Computed values

[transition-state theory on rev-vdW-DF2//r2SCAN+rVV10] amorphous HfO2 with 6.7 OH/nm², diethylzinc adsorbed on a full inhibitor layer of butanethiol (bound by BuSH + OH* → C4H9S* + H2O; 3.3 per nm²), 1.19 nm² cell, gas at 10 Pa (remark: not checked against measurements; one patch of a glass that a learned potential made; with estimated vibrations): log10 of the equilibrium site occupancy (fraction of sites) by the intact molecule at 250 °C, neglecting reactions = -9.9
[transition-state theory on optB88-vdW//r2SCAN+rVV10] pristine Ru(0001), RuO4 adsorbed on a full inhibitor layer of 1-octanethiol (bound by OctSH → C8H17S* + ½ H2; 5.7 per nm²), 1.57 nm² cell, gas at 10 Pa (remark: not checked against measurements; it binds more strongly between the inhibitors; the adsorbed precursor is ionized, so this holds only at about one per cell; with estimated vibrations): log10 of the equilibrium site occupancy (fraction of sites) by the intact molecule at 250 °C, neglecting reactions = -4.7
[transition-state theory on rev-vdW-DF2//r2SCAN+rVV10] pristine W(110), HfI4 adsorbed on a full inhibitor layer of aniline (bound by aniline → C6H6N* + ½ H2; 2.7 per nm²), less one molecule per cell,, 1.48 nm² cell, gas at 10 Pa (remark: not checked against measurements; with estimated vibrations): log10 of the equilibrium site occupancy (fraction of sites) by the intact molecule at 250 °C, neglecting reactions = 0.0
[transition-state theory on ωB97M-V//r2SCAN+rVV10] (101)-oriented α-cristobalite SiO2 capped with 4.9 OCH3 per nm² of surface, RuO4 adsorbed, 1.63 nm² cell, gas at 10 Pa (remark: not checked against measurements): log10 of the equilibrium site occupancy (fraction of sites) by the intact molecule at 250 °C, neglecting reactions = -7.7
[transition-state theory on rev-vdW-DF2//r2SCAN+rVV10] clean (100)-oriented TiN surface, H2 adsorbed on a full inhibitor layer of ethanethiol (bound by EtSH → C2H5S* + ½ H2; 5.0 per nm²), 1.78 nm² cell, gas at 10 Pa (remark: r2SCAN+rVV10 missed its lab check on layers' densities and losses): log10 of the equilibrium site occupancy (fraction of sites) by the intact molecule at 250 °C, neglecting reactions = -10.7
[transition-state theory on r2SCAN+rVV10] Cu2O(100) with 5.6 bridging OH/nm² (model of native copper oxide), bis(acetylacetonato)dioxomolybdenum adsorbed, 1.43 nm² cell, gas at 10 Pa (remark: not checked against measurements; crowded by its periodic images): log10 of the equilibrium site occupancy (fraction of sites) by the intact molecule at 250 °C, neglecting reactions = -1.1
[transition-state theory on rev-vdW-DF2//r2SCAN+rVV10] pristine Cu(111), bis(ethylcyclopentadienyl)ruthenium adsorbed on a full inhibitor layer of butyltrihydroxysilane (bound by Si(nBu)(OH)3 → SiC4H11O3* + ½ H2; 5.4 per nm²), 1.48 nm² cell, gas at 10 Pa (remark: not checked against measurements; the reference layer relaxed to a lower form; with estimated vibrations): log10 of the equilibrium site occupancy (fraction of sites) by the intact molecule at 250 °C, neglecting reactions = -10.9
[transition-state theory on r2SCAN+rVV10] amorphous Si3N4 film surface with NH2 and NH site densities of 4.3 and 4.3 nm⁻², respectively, (1,3-cyclohexadiene)(methylcyclopentadienyl)iridium adsorbed, 1.16 nm² cell, gas at 10 Pa (remark: not checked against measurements; one patch of a glass that a learned potential made; the slab has a lower form): log10 of the equilibrium site occupancy (fraction of sites) by the intact molecule at 250 °C, neglecting reactions = -6.1
[transition-state theory on optB88-vdW//r2SCAN+rVV10] amorphous Al2O3 with 7.2 OH per nm², bis(acetylacetonato)dioxomolybdenum adsorbed on a full inhibitor layer of aniline (bound by aniline + OH* → C6H6N* + H2O; 4.5 per nm²), 1.11 nm² cell, gas at 10 Pa (remark: not checked against measurements; crowded by its periodic images; one patch of a glass that a learned potential made; the slab has a lower form; with estimated vibrations): log10 of the equilibrium site occupancy (fraction of sites) by the intact molecule at 250 °C, neglecting reactions = -5.3
[transition-state theory on r2SCAN+rVV10] amorphous MoO3 with 4.1 OH/nm² (model of the native oxide on Mo), bis(ethylcyclopentadienyl)ruthenium adsorbed on a full inhibitor layer of bis(dimethylamino)dimethylsilane (bound by SiMe2(NMe2)2 + H* → SiC4H12N* + C2H7N; 2.0 per nm²), 1.46 nm² cell, gas at 10 Pa (remark: not checked against measurements; one patch of a glass that a learned potential made; with estimated vibrations): log10 of the equilibrium site occupancy (fraction of sites) by the intact molecule at 250 °C, neglecting reactions = -7.9
[transition-state theory on optB88-vdW//r2SCAN+rVV10] bare C54-phase TiSi2(001), tetrakis(dimethylamido)hafnium adsorbed on a full inhibitor layer of acetic acid (bound by AcOH → C2H3O2* + H*; 3.2 per nm²), less one molecule per cell,, 1.57 nm² cell, gas at 10 Pa (remark: not checked against measurements; the slab has a lower form; with estimated vibrations): log10 of the equilibrium site occupancy (fraction of sites) by the intact molecule at 250 °C, neglecting reactions = 0.0
[transition-state theory on ωB97M-V//r2SCAN+rVV10] amorphous Ta2O5 with 4.7 OH/nm², H2O adsorbed on a full inhibitor layer of ethanol (bound by EtOH + OH* → C2H5O* + H2O; 4.7 per nm²), 1.27 nm² cell, gas at 10 Pa (remark: r2SCAN+rVV10 missed its lab check on layers' densities and losses; one patch of a glass that a learned potential made; the slab has a lower form): log10 of the equilibrium site occupancy (fraction of sites) by the intact molecule at 250 °C, neglecting reactions = -6.3
[transition-state theory on optB88-vdW//r2SCAN+rVV10] θ-TaN(0001) slab with a complete layer of NH sitting where the next N atoms would be, aniline adsorbed, 0.89 nm² cell, gas at 10 Pa (remark: not checked against measurements; a structure isn't fully relaxed; its electronic state is in doubt): log10 of the equilibrium site occupancy (fraction of sites) by the intact molecule at 250 °C, neglecting reactions = -6.7
[transition-state theory on r2SCAN+rVV10] amorphous TiO2 with 4.1 OH per nm², carrying the product of O-H* + MoOCl4 → O-MoOCl3* + HCl, H2 adsorbed, 1.46 nm² cell, gas at 10 Pa (remark: not checked against measurements; one patch of a glass that a learned potential made): log10 of the equilibrium site occupancy (fraction of sites) by the intact molecule at 250 °C, neglecting reactions = -7.5
[transition-state theory on HSE06-D3(BJ)//r2SCAN+rVV10] amorphous Si2N2O functionalized with NH2 at 1.7/nm², OH at 3.4/nm² and NH at 3.4/nm², MoCl5 adsorbed, 1.18 nm² cell, gas at 10 Pa (remark: not checked against measurements; includes a surface proton's move; one patch of a glass that a learned potential made; the slab has a lower form): log10 of the equilibrium site occupancy (fraction of sites) by the intact molecule at 250 °C, neglecting reactions = -0.1
[transition-state theory on rev-vdW-DF2//r2SCAN+rVV10] pristine Ir(111), MoO2Cl2 adsorbed on a full inhibitor layer of aniline (bound by aniline → aniline*; 1.3 per nm²), less one molecule per cell,, 1.59 nm² cell, gas at 10 Pa (remark: not checked against measurements; a better pose may have been missed; with estimated vibrations): log10 of the equilibrium site occupancy (fraction of sites) by the intact molecule at 400 °C, neglecting reactions = 0.0